Relaxed structures from a DFT study of these cases:
- MoCl5 adsorbed on a full inhibitor layer of octylphosphonic acid (bound by OctPO3H2 → PC8H18O3* + ½ H2; 5.0 per nm²) on bare TiN(100)
- the reaction MoCl5 → MoCl4* + Cl* at a full inhibitor layer of octylphosphonic acid (bound by OctPO3H2 → PC8H18O3* + ½ H2; 5.0 per nm²) on bare TiN(100)
- the reaction [C8H17O3P]H* + MoCl5 → [C8H17O3P]MoCl4* + HCl at a full inhibitor layer of octylphosphonic acid (bound by OctPO3H2 → PC8H18O3* + ½ H2; 5.0 per nm²) on bare TiN(100)
- MoCl5 adsorbed on a full inhibitor layer of octylphosphonic acid (bound by OctPO3H2 → PC8H18O3* + ½ H2; 5.0 per nm²), less one molecule per cell, on bare TiN(100)
- the reaction MoCl5 → MoCl4* + Cl* at a full inhibitor layer of octylphosphonic acid (bound by OctPO3H2 → PC8H18O3* + ½ H2; 5.0 per nm²), less one molecule per cell, on bare TiN(100)
- the reaction [C8H17O3P]H* + MoCl5 → [C8H17O3P]MoCl4* + HCl at a full inhibitor layer of octylphosphonic acid (bound by OctPO3H2 → PC8H18O3* + ½ H2; 5.0 per nm²), less one molecule per cell, on bare TiN(100)

They can include metastable forms and reference structures, such as a clean host or a free molecule. Learned potentials proposed many of the starting structures, and made any amorphous part.

A slab (C72H162N80O27P9Ti80), relaxed in r2SCAN+rVV10 with the first 80 atoms held:
430
Lattice="13.3585 0 0 0 13.3585 0 0 0 32.5" pbc="T T F"
N 0 0 6
N 6.679 0 6
Ti 4.676 0.668 6
Ti 11.355 0.668 6
N 2.672 1.336 6
N 9.351 1.336 6
Ti 0.668 2.004 6
Ti 7.347 2.004 6
N 5.343 2.672 6
N 12.023 2.672 6
Ti 3.34 3.34 6
Ti 10.019 3.34 6
N 1.336 4.008 6
N 8.015 4.008 6
Ti 6.011 4.676 6
Ti 12.691 4.676 6
N 4.008 5.343 6
N 10.687 5.343 6
Ti 2.004 6.011 6
Ti 8.683 6.011 6
N 0 6.679 6
N 6.679 6.679 6
Ti 4.676 7.347 6
Ti 11.355 7.347 6
N 2.672 8.015 6
N 9.351 8.015 6
Ti 0.668 8.683 6
Ti 7.347 8.683 6
N 5.343 9.351 6
N 12.023 9.351 6
Ti 3.34 10.019 6
Ti 10.019 10.019 6
N 1.336 10.687 6
N 8.015 10.687 6
Ti 6.011 11.355 6
Ti 12.691 11.355 6
N 4.008 12.023 6
N 10.687 12.023 6
Ti 2.004 12.691 6
Ti 8.683 12.691 6
Ti 0 0 8.112
Ti 6.679 0 8.112
N 4.676 0.668 8.112
N 11.355 0.668 8.112
Ti 2.672 1.336 8.112
Ti 9.351 1.336 8.112
N 0.668 2.004 8.112
N 7.347 2.004 8.112
Ti 5.343 2.672 8.112
Ti 12.023 2.672 8.112
N 3.34 3.34 8.112
N 10.019 3.34 8.112
Ti 1.336 4.008 8.112
Ti 8.015 4.008 8.112
N 6.011 4.676 8.112
N 12.691 4.676 8.112
Ti 4.008 5.343 8.112
Ti 10.687 5.343 8.112
N 2.004 6.011 8.112
N 8.683 6.011 8.112
Ti 0 6.679 8.112
Ti 6.679 6.679 8.112
N 4.676 7.347 8.112
N 11.355 7.347 8.112
Ti 2.672 8.015 8.112
Ti 9.351 8.015 8.112
N 0.668 8.683 8.112
N 7.347 8.683 8.112
Ti 5.343 9.351 8.112
Ti 12.023 9.351 8.112
N 3.34 10.019 8.112
N 10.019 10.019 8.112
Ti 1.336 10.687 8.112
Ti 8.015 10.687 8.112
N 6.011 11.355 8.112
N 12.691 11.355 8.112
Ti 4.008 12.023 8.112
Ti 10.687 12.023 8.112
N 2.004 12.691 8.112
N 8.683 12.691 8.112
Ti 4.677 0.678 10.235
Ti 11.354 0.657 10.231
Ti 0.662 2.005 10.232
Ti 7.353 2.005 10.224
Ti 3.338 3.338 10.223
Ti 10.022 3.337 10.225
N 8.015 4.004 10.244
Ti 6.001 4.66 10.218
Ti 12.684 4.671 10.227
N 4.001 5.345 10.249
Ti 1.992 6.015 10.23
Ti 8.699 5.986 10.212
N 6.679 6.68 10.235
Ti 11.375 7.344 10.225
Ti 4.655 7.354 10.216
N 9.351 8.014 10.232
Ti 0.677 8.683 10.229
Ti 7.33 8.71 10.214
Ti 3.346 10.023 10.234
Ti 10.029 10.034 10.217
Ti 6.008 11.353 10.221
Ti 12.689 11.357 10.239
Ti 2.005 12.687 10.228
Ti 8.678 12.687 10.235
N 0.001 -0.001 10.261
N 6.678 0.001 10.26
N 2.669 1.335 10.257
N 9.352 1.331 10.261
N 5.345 2.671 10.259
N 12.02 2.666 10.262
N 1.333 4.008 10.259
N 10.691 5.342 10.251
N 0.001 6.677 10.259
N 2.669 8.019 10.261
N 5.339 9.351 10.259
N 12.028 9.351 10.252
N 1.336 10.687 10.262
N 8.016 10.69 10.25
N 4.009 12.027 10.262
N 10.685 12.023 10.264
Ti 6.683 6.68 12.213
Ti 9.347 8.011 12.209
N 11.362 0.646 12.293
N 4.671 0.699 12.311
N 0.655 2.019 12.305
N 7.356 1.995 12.289
N 3.347 3.333 12.287
N 10.012 3.349 12.297
Ti 8.037 4.022 12.342
N 6.009 4.709 12.285
N 12.692 4.659 12.294
Ti 3.987 5.351 12.336
N 1.99 6.03 12.303
N 8.676 6.027 12.33
N 4.692 7.33 12.283
N 11.339 7.361 12.311
N 0.676 8.669 12.299
N 7.352 8.664 12.334
Ti 12.03 9.347 12.345
N 3.336 10.039 12.311
N 10.025 9.989 12.287
N 6.02 11.339 12.28
N 12.68 11.361 12.328
N 2.014 12.678 12.289
N 8.674 12.696 12.319
Ti 6.685 0.011 12.368
Ti 2.672 1.345 12.356
Ti 9.347 1.325 12.386
Ti 5.351 2.692 12.383
Ti 12.013 2.674 12.373
Ti 1.324 4.004 12.378
Ti 10.675 5.347 12.376
Ti 13.349 6.676 12.367
Ti 2.673 8.017 12.395
Ti 5.361 9.345 12.403
Ti 1.333 10.69 12.364
Ti 8.001 10.665 12.369
Ti 4.009 12.02 12.384
Ti 10.672 12.004 12.373
Ti 13.351 13.351 12.384
O 0.216 0.069 14.37
O 2.46 1.268 14.432
O 9.555 1.361 14.365
O 5.574 2.925 14.366
O 7.928 3.958 14.393
O 1.52 4.085 14.366
O 3.75 5.293 14.421
O 10.832 5.388 14.366
O 2.917 8.09 14.373
O 5.209 9.223 14.402
O 12.252 9.373 14.419
O 8.167 10.664 14.35
O 4.224 12.147 14.361
O 6.511 13.287 14.437
O 11.807 2.546 14.462
O 13.112 6.551 14.468
O 1.14 10.589 14.463
O 10.453 11.802 14.498
H 5.079 5.287 15.048
P 6.593 3.762 15.12
P 1.229 0.803 15.231
H 3.788 1.13 15.214
P 2.529 4.819 15.229
P 11.824 6.155 15.218
H 11.508 8.258 15.204
P 3.977 8.81 15.2
P 9.181 11.358 15.242
P 5.234 12.907 15.208
P 10.579 2.053 15.251
H 13.146 2.376 15.31
H 1.063 6.363 15.333
P 13.28 10.138 15.267
H 2.555 10.401 15.294
H 11.762 11.647 15.34
H 7.843 13.026 15.328
H 9.233 3.7 15.352
O 6.026 5.199 15.415
O 11.138 7.48 15.73
O 4.553 0.83 15.796
O 0.517 2.027 15.906
O 1.81 6.03 15.919
O 3.279 10.048 15.879
O 12.53 11.346 15.924
O 8.509 12.592 15.938
O 9.868 3.248 15.978
H 11.793 0.286 16.216
H 3.777 3.095 16.247
H 10.05 9.387 16.191
H 12.868 4.391 16.318
H 5.2 7.094 16.259
H 1.138 8.407 16.299
H 2.47 12.453 16.287
H 6.386 11.24 16.412
H 7.591 2.178 16.524
C 11.05 0.983 16.609
C 3.063 3.833 16.623
C 4.497 7.849 16.614
C 9.486 10.228 16.596
C 1.721 13.166 16.639
C 6.91 3.015 16.708
C 12.189 5.173 16.674
C 0.405 9.13 16.668
C 5.655 12.004 16.686
H 10.144 0.403 16.805
H 8.484 9.828 16.799
H 2.168 3.286 16.931
H 11.25 4.669 16.913
H 12.866 8.566 16.941
H 0.824 12.593 16.888
H 3.606 7.329 16.976
H 4.744 11.48 16.98
H 5.967 2.582 17.052
H 8.333 4.534 17.311
H 5.991 9.228 17.349
H 6.98 0.17 17.473
H 4.56 5.12 17.516
H 3.103 1.149 17.628
H 12.467 2.167 17.745
C 7.494 3.979 17.739
H 0.307 6.399 17.687
C 5.132 8.671 17.735
H 1.822 10.434 17.66
H 11.122 11.089 17.716
C 3.639 4.609 17.81
C 6.158 12.898 17.818
C 2.217 0.562 17.876
C 11.545 1.61 17.914
C 12.758 5.842 17.924
C 0.936 9.85 17.91
C 10.113 10.715 17.898
H 6.739 4.725 18.006
H 5.356 0.218 18.125
H 2.931 5.387 18.115
H 4.413 9.415 18.096
H 1.446 1.267 18.207
H 10.805 2.323 18.293
H 12.032 6.56 18.323
H 0.181 10.552 18.28
H 9.534 11.551 18.306
H 10.611 8.693 18.422
H 0.398 4.042 18.547
H 12.436 13.103 18.515
H 6.369 7.114 18.562
H 1.988 8.103 18.591
H 8.636 2.429 18.678
H 4.588 2.883 18.69
H 7.357 11.34 18.676
H 3.266 12.208 18.651
C 5.579 7.798 18.9
C 10.165 9.572 18.907
C 11.792 0.519 18.955
C 7.964 3.243 18.981
C 3.92 3.698 18.999
C 13.084 4.792 18.987
C 1.292 8.847 19.004
C 6.634 12.093 19.014
C 2.557 12.964 19.015
H 10.842 0.018 19.186
H 4.743 7.163 19.217
H 9.142 9.275 19.176
H 2.987 3.214 19.312
H 12.169 4.25 19.257
H 0.394 8.288 19.295
H 1.656 12.412 19.31
H 5.793 11.533 19.442
H 7.107 2.759 19.468
H 9.556 4.593 19.487
H 8.139 0.129 19.642
H 6.865 9.294 19.764
H 4.066 0.83 19.941
H 5.477 4.904 19.868
H 2.794 10.067 19.947
H 11.987 10.134 19.9
H 0.04 1.47 20.026
C 8.681 4.141 19.975
H 1.315 5.85 19.98
C 6.074 8.608 20.09
C 7.28 12.962 20.081
C 3.154 0.296 20.235
C 12.426 1.012 20.247
C 4.541 4.427 20.184
C 0.372 5.355 20.245
C 1.916 9.479 20.241
C 10.95 9.892 20.169
H 8.027 4.977 20.257
H 6.577 0.389 20.393
H 3.877 5.245 20.498
H 5.256 9.246 20.454
H 2.461 1.067 20.597
H 10.547 10.794 20.646
H 11.813 1.812 20.683
H 13.089 6.139 20.671
H 11.27 7.823 20.655
H 1.21 10.195 20.684
H 13.191 12.442 20.823
H 9.743 2.538 20.927
H 1.249 3.49 20.871
H 7.45 7.161 20.885
H 3.073 7.773 20.856
H 5.444 2.675 21.041
H 8.4 11.364 20.97
H 4.14 11.899 20.986
C 9.123 3.395 21.224
C 6.592 7.752 21.235
C 10.945 8.741 21.165
C 0.638 4.292 21.306
C 2.326 8.452 21.29
C 7.737 12.175 21.298
C 12.611 13.259 21.274
C 4.82 3.517 21.371
C 3.478 12.689 21.367
H 5.823 7.026 21.524
H 1.463 7.824 21.546
H 9.915 8.548 21.497
H 11.632 12.827 21.522
H 13.048 3.819 21.594
H 8.243 2.966 21.721
H 3.88 3.071 21.72
H 10.762 4.705 21.715
H 2.56 12.18 21.687
H 6.872 11.684 21.762
H 9.307 0.178 21.859
H 12.864 9.152 22.042
C 9.892 4.255 22.215
H 6.448 4.674 22.172
H 7.789 9.28 22.165
H 5.061 0.492 22.252
H 0.914 0.795 22.311
H 2.296 5.272 22.271
H 3.705 9.757 22.308
C 8.457 13.026 22.333
C 11.833 8.977 22.378
C 5.512 4.223 22.528
H 9.261 5.097 22.533
C 7.009 8.564 22.453
C 13.297 0.355 22.553
C 1.331 4.828 22.551
C 2.888 9.071 22.562
C 4.139 13.347 22.57
H 7.787 0.466 22.68
H 12.073 6.894 22.826
H 6.16 9.171 22.795
H 4.888 5.059 22.872
H 11.524 9.898 22.889
H 3.486 0.782 22.961
H 12.713 1.165 23.013
H 0.738 5.649 22.976
H 2.114 9.692 23.036
H 11.003 2.654 23.111
H 4.208 7.468 23.105
H 0.731 11.797 23.117
H 2.163 2.955 23.205
H 8.329 7.068 23.242
H 9.632 11.44 23.175
H 6.431 2.465 23.348
H 5.109 11.572 23.289
C 10.354 3.476 23.439
C 11.814 7.816 23.361
C 8.953 12.227 23.53
C 1.557 3.769 23.623
C 7.513 7.706 23.605
C 3.391 8.039 23.564
C 0.13 12.596 23.57
C 5.816 3.302 23.701
H 10.791 7.668 23.727
C 4.465 12.365 23.688
H 2.596 7.313 23.769
H 12.516 12.146 23.801
H 9.486 3.001 23.91
H 0.596 3.317 23.893
H 6.716 7.023 23.922
H 11.977 4.794 24.015
H 8.106 11.708 23.994
H 3.544 11.867 24.013
H 10.512 0.255 24.12
H 4.883 2.855 24.063
H 0.434 8.123 24.188
C 11.088 4.337 24.457
H 7.47 4.453 24.502
C 12.761 8.014 24.535
H 8.821 9.185 24.499
H 6.084 0.139 24.58
H 1.762 0.183 24.642
H 3.202 4.77 24.623
C 9.66 13.091 24.564
H 4.664 9.386 24.692
C 6.527 4.014 24.843
H 10.449 5.148 24.816
C 7.998 8.527 24.791
C 2.232 4.327 24.868
C 3.867 8.659 24.87
C 5.146 13.022 24.88
C 0.792 13.081 24.852
H 8.984 0.493 24.964
H 12.506 8.917 25.096
H 5.913 4.827 25.24
H 12.729 7.17 25.229
H 7.197 9.159 25.183
H 4.511 0.44 25.316
H 0.173 0.475 25.349
H 11.409 3.754 25.323
H 1.62 5.111 25.324
H 3.05 9.187 25.37
H 10.031 12.5 25.404
H 2.399 3.554 25.62
H 4.25 7.905 25.56
H 8.35 7.892 25.606
H 0.957 12.265 25.559
H 6.753 3.334 25.667
H 5.374 12.298 25.664

A slab (C72H162N80O27P9Ti80), relaxed in r2SCAN+rVV10 with the first 80 atoms held:
430
Lattice="13.3585 0 0 0 13.3585 0 0 0 32.5" pbc="T T F"
N 0 0 6
N 6.679 0 6
Ti 4.676 0.668 6
Ti 11.355 0.668 6
N 2.672 1.336 6
N 9.351 1.336 6
Ti 0.668 2.004 6
Ti 7.347 2.004 6
N 5.343 2.672 6
N 12.023 2.672 6
Ti 3.34 3.34 6
Ti 10.019 3.34 6
N 1.336 4.008 6
N 8.015 4.008 6
Ti 6.011 4.676 6
Ti 12.691 4.676 6
N 4.008 5.343 6
N 10.687 5.343 6
Ti 2.004 6.011 6
Ti 8.683 6.011 6
N 0 6.679 6
N 6.679 6.679 6
Ti 4.676 7.347 6
Ti 11.355 7.347 6
N 2.672 8.015 6
N 9.351 8.015 6
Ti 0.668 8.683 6
Ti 7.347 8.683 6
N 5.343 9.351 6
N 12.023 9.351 6
Ti 3.34 10.019 6
Ti 10.019 10.019 6
N 1.336 10.687 6
N 8.015 10.687 6
Ti 6.011 11.355 6
Ti 12.691 11.355 6
N 4.008 12.023 6
N 10.687 12.023 6
Ti 2.004 12.691 6
Ti 8.683 12.691 6
Ti 0 0 8.112
Ti 6.679 0 8.112
N 4.676 0.668 8.112
N 11.355 0.668 8.112
Ti 2.672 1.336 8.112
Ti 9.351 1.336 8.112
N 0.668 2.004 8.112
N 7.347 2.004 8.112
Ti 5.343 2.672 8.112
Ti 12.023 2.672 8.112
N 3.34 3.34 8.112
N 10.019 3.34 8.112
Ti 1.336 4.008 8.112
Ti 8.015 4.008 8.112
N 6.011 4.676 8.112
N 12.691 4.676 8.112
Ti 4.008 5.343 8.112
Ti 10.687 5.343 8.112
N 2.004 6.011 8.112
N 8.683 6.011 8.112
Ti 0 6.679 8.112
Ti 6.679 6.679 8.112
N 4.676 7.347 8.112
N 11.355 7.347 8.112
Ti 2.672 8.015 8.112
Ti 9.351 8.015 8.112
N 0.668 8.683 8.112
N 7.347 8.683 8.112
Ti 5.343 9.351 8.112
Ti 12.023 9.351 8.112
N 3.34 10.019 8.112
N 10.019 10.019 8.112
Ti 1.336 10.687 8.112
Ti 8.015 10.687 8.112
N 6.011 11.355 8.112
N 12.691 11.355 8.112
Ti 4.008 12.023 8.112
Ti 10.687 12.023 8.112
N 2.004 12.691 8.112
N 8.683 12.691 8.112
Ti 4.677 0.676 10.235
Ti 11.354 0.658 10.23
Ti 0.663 2.005 10.232
Ti 7.354 2.005 10.225
Ti 3.338 3.337 10.224
Ti 10.021 3.338 10.226
N 8.014 4.004 10.246
Ti 6.001 4.66 10.219
Ti 12.684 4.671 10.227
N 4.002 5.345 10.25
Ti 1.993 6.014 10.23
Ti 8.699 5.986 10.213
N 6.68 6.68 10.234
Ti 11.375 7.344 10.224
Ti 4.655 7.354 10.216
N 9.351 8.014 10.232
Ti 0.678 8.683 10.229
Ti 7.332 8.711 10.215
Ti 3.347 10.024 10.234
Ti 10.029 10.035 10.218
Ti 6.01 11.352 10.224
Ti 12.689 11.358 10.237
Ti 2.005 12.688 10.227
Ti 8.677 12.685 10.238
N 0.001 0 10.26
N 6.678 0 10.261
N 2.669 1.335 10.257
N 9.352 1.331 10.26
N 5.345 2.67 10.258
N 12.02 2.667 10.261
N 1.334 4.008 10.259
N 10.692 5.342 10.252
N 0.001 6.677 10.259
N 2.669 8.019 10.26
N 5.339 9.351 10.259
N 12.028 9.351 10.25
N 1.336 10.687 10.261
N 8.017 10.69 10.254
N 4.01 12.027 10.262
N 10.685 12.024 10.263
Ti 6.684 6.682 12.21
Ti 9.348 8.011 12.209
N 11.362 0.647 12.293
N 4.671 0.695 12.313
N 0.656 2.02 12.306
N 7.357 1.993 12.289
N 3.348 3.332 12.287
N 10.011 3.351 12.298
Ti 8.032 4.023 12.344
N 6.009 4.709 12.292
N 12.694 4.66 12.294
Ti 3.994 5.351 12.34
N 1.992 6.03 12.305
N 8.677 6.026 12.332
N 4.693 7.33 12.283
N 11.34 7.362 12.311
N 0.677 8.669 12.298
N 7.354 8.664 12.337
Ti 12.029 9.348 12.341
N 3.337 10.039 12.31
N 10.027 9.99 12.288
N 6.023 11.338 12.285
N 12.681 11.362 12.324
N 2.015 12.678 12.289
N 8.674 12.695 12.324
Ti 6.685 0.008 12.367
Ti 2.672 1.343 12.356
Ti 9.348 1.326 12.385
Ti 5.349 2.687 12.38
Ti 12.015 2.674 12.369
Ti 1.326 4.004 12.378
Ti 10.675 5.347 12.376
Ti 13.35 6.677 12.367
Ti 2.672 8.016 12.391
Ti 5.362 9.346 12.401
Ti 1.334 10.691 12.363
Ti 8.006 10.663 12.377
Ti 4.009 12.02 12.384
Ti 10.674 12.007 12.374
Ti 13.351 13.352 12.382
O 0.211 0.068 14.366
O 2.463 1.259 14.434
O 9.555 1.371 14.363
O 5.567 2.891 14.358
O 7.908 3.954 14.397
O 1.528 4.084 14.363
O 3.765 5.284 14.427
O 10.839 5.389 14.364
O 2.912 8.089 14.366
O 5.206 9.222 14.401
O 12.247 9.38 14.409
O 8.198 10.645 14.368
O 4.224 12.132 14.365
O 6.504 13.279 14.444
O 11.812 2.548 14.456
O 13.114 6.56 14.47
O 1.138 10.595 14.46
O 10.464 11.825 14.492
P 6.592 3.695 15.141
H 5.082 5.221 15.104
P 1.226 0.8 15.227
H 3.788 1.107 15.232
P 10.577 2.073 15.243
P 2.537 4.815 15.229
P 11.824 6.164 15.218
H 11.489 8.263 15.19
P 3.976 8.801 15.196
P 9.198 11.377 15.246
P 5.233 12.885 15.218
H 13.146 2.376 15.302
H 9.223 3.72 15.329
H 1.07 6.36 15.332
P 13.277 10.138 15.26
H 2.559 10.394 15.304
H 11.773 11.657 15.34
H 7.821 13.02 15.308
O 6 5.097 15.53
O 11.126 7.487 15.719
O 4.543 0.797 15.821
O 0.516 2.027 15.898
O 1.818 6.027 15.916
O 3.276 10.031 15.889
O 12.527 11.337 15.931
O 8.506 12.611 15.918
O 9.87 3.281 15.951
H 3.784 3.092 16.245
H 5.158 7.039 16.21
H 11.785 0.322 16.263
H 12.881 4.416 16.335
H 1.161 8.418 16.275
H 10.255 9.539 16.294
H 2.459 12.449 16.293
H 7.627 2.037 16.424
H 6.376 11.19 16.402
C 11.04 1.034 16.628
C 3.062 3.821 16.621
C 4.493 7.815 16.589
C 0.413 9.122 16.649
C 9.567 10.31 16.641
C 1.705 13.162 16.637
C 6.935 2.849 16.672
C 12.194 5.196 16.683
C 5.651 11.957 16.686
H 10.133 0.464 16.844
H 8.619 9.794 16.836
H 2.168 3.265 16.912
H 11.26 4.688 16.928
H 12.886 8.539 16.914
H 0.806 12.588 16.876
H 5.997 2.374 16.971
H 3.592 7.323 16.963
H 4.73 11.432 16.952
H 6.092 9.07 17.325
H 8.346 4.304 17.45
H 4.529 5.121 17.546
H 7.031 0.007 17.591
H 3.077 1.139 17.647
H 1.778 10.483 17.635
H 12.436 2.302 17.694
H 0.294 6.464 17.665
C 5.186 8.589 17.709
H 10.991 11.53 17.716
C 7.492 3.717 17.797
C 3.621 4.581 17.826
C 2.184 0.557 17.879
C 11.53 1.731 17.898
C 12.76 5.892 17.921
C 0.926 9.852 17.89
C 10.087 10.954 17.924
C 6.139 12.799 17.866
H 5.369 0.172 18.132
H 6.728 4.435 18.113
H 4.531 9.391 18.066
H 1.411 1.267 18.193
H 10.775 2.445 18.243
H 2.893 5.332 18.154
H 12.02 6.599 18.314
H 0.141 10.511 18.279
H 9.344 11.659 18.312
H 6.215 6.882 18.52
H 2.051 8.136 18.535
H 11.108 9.169 18.548
H 8.597 2.072 18.616
H 4.618 2.856 18.647
H 0.465 4.139 18.572
H 12.497 13.303 18.616
H 3.217 12.21 18.686
H 7.148 11.133 18.774
C 5.541 7.674 18.873
C 11.815 0.715 19.001
C 7.914 2.854 18.975
C 3.929 3.641 18.986
C 13.124 4.872 19
C 1.346 8.859 18.968
C 10.406 9.897 18.977
C 2.493 12.962 19.027
C 6.457 11.932 19.073
H 4.63 7.167 19.215
H 9.497 9.329 19.22
H 10.887 0.19 19.264
H 3.01 3.121 19.283
H 12.23 4.303 19.283
H 0.473 8.276 19.284
H 1.586 12.406 19.293
H 7.037 2.324 19.367
H 5.544 11.423 19.409
H 9.51 4.09 19.718
H 7.109 8.884 19.721
H 5.452 4.859 19.9
H 2.891 10.053 19.872
H 8.002 13.18 19.897
H 3.98 0.813 20.003
H 0.009 1.824 19.994
H 1.302 6.031 19.962
C 6.177 8.403 20.047
H 11.91 11.045 19.994
C 8.586 3.629 20.096
C 4.529 4.345 20.195
C 0.392 5.488 20.245
C 1.987 9.513 20.183
C 11.005 10.48 20.249
C 7.067 12.709 20.231
C 3.044 0.303 20.262
C 12.419 1.337 20.252
H 7.94 4.46 20.409
H 5.516 9.217 20.37
H 6.4 0.176 20.516
H 3.842 5.133 20.535
H 2.348 1.093 20.574
H 11.763 2.139 20.615
H 1.307 10.274 20.589
H 13.068 6.24 20.665
H 10.309 11.211 20.684
H 12.021 8.68 20.843
H 1.402 3.702 20.902
H 7.113 6.667 20.904
H 2.991 7.737 20.869
H 9.493 1.886 20.969
H 5.481 2.592 21.001
H 13.289 12.875 21.003
H 7.948 10.969 21.13
H 3.951 11.902 21.105
C 6.461 7.489 21.23
C 8.902 2.752 21.298
C 0.732 4.464 21.324
C 2.337 8.518 21.281
C 11.352 9.426 21.293
C 12.652 0.332 21.372
C 4.824 3.401 21.352
C 7.346 11.833 21.442
C 3.29 12.716 21.43
H 13.179 3.931 21.621
H 5.524 7.019 21.552
H 1.424 8.003 21.603
H 10.443 8.883 21.583
H 11.697 13.222 21.646
H 7.965 2.338 21.694
H 3.894 2.912 21.665
H 2.344 12.236 21.711
H 6.4 11.416 21.813
H 10.599 3.859 22.024
H 8.06 8.636 22.101
H 6.425 4.53 22.244
H 3.96 9.61 22.182
H 12.923 10.549 22.239
H 9.011 12.961 22.204
H 0.898 1.384 22.347
H 2.307 5.588 22.272
H 4.868 0.47 22.378
C 9.644 3.476 22.41
C 7.103 8.198 22.414
C 5.471 4.083 22.55
C 3.012 9.15 22.49
C 12.014 10.008 22.534
C 13.289 0.942 22.613
C 1.384 5.071 22.56
C 8.061 12.554 22.575
C 3.899 0.033 22.651
H 9.071 4.36 22.719
H 6.474 9.046 22.718
H 7.468 0.064 22.895
H 4.84 4.92 22.878
H 2.389 9.973 22.865
H 3.266 0.877 22.958
H 12.669 1.777 22.965
H 0.724 5.845 22.977
H 11.352 10.76 22.984
H 13.024 8.206 23.126
H 2.353 3.271 23.228
H 3.882 7.333 23.238
H 10.444 1.694 23.303
H 7.933 6.423 23.287
H 6.302 2.283 23.379
H 8.89 10.771 23.435
H 0.758 12.481 23.399
H 4.678 11.582 23.507
C 9.905 2.594 23.624
C 1.698 4.046 23.644
C 7.33 7.281 23.607
C 3.271 8.161 23.619
C 12.375 8.963 23.582
C 5.708 3.14 23.722
C 0.124 13.305 23.748
C 8.332 11.653 23.773
C 4.087 12.447 23.831
H 0.775 3.531 23.931
H 6.367 6.867 23.929
H 2.32 7.714 23.929
H 11.466 8.433 23.893
H 8.947 2.24 24.023
H 4.748 2.725 24.049
H 12.517 12.849 23.998
H 3.111 12.047 24.131
H 7.379 11.273 24.16
H 11.655 3.654 24.341
H 8.987 8.367 24.487
H 4.924 9.218 24.547
H 0.633 10.067 24.514
H 10.062 12.722 24.521
H 7.38 4.206 24.601
H 3.288 5.151 24.624
C 10.688 3.306 24.716
H 5.754 0.12 24.76
H 1.705 1.022 24.772
C 8.009 7.974 24.779
C 3.957 8.789 24.824
C 13.064 9.563 24.8
C 6.407 3.807 24.898
C 2.348 4.655 24.879
C 9.099 12.353 24.885
C 0.733 0.573 24.994
C 4.762 13.103 25.028
H 10.144 4.183 25.078
H 7.413 8.816 25.138
H 3.35 9.595 25.245
H 5.815 4.64 25.286
H 1.696 5.404 25.337
H 12.424 10.307 25.284
H 8.543 13.215 25.263
H 4.178 0.594 25.393
H 0.09 1.364 25.389
H 13.313 8.802 25.542
H 10.876 2.654 25.572
H 2.565 3.895 25.633
H 8.161 7.29 25.617
H 4.133 8.055 25.614
H 6.57 3.104 25.719
H 9.292 11.684 25.726
H 0.88 13.193 25.786
H 4.882 12.401 25.855
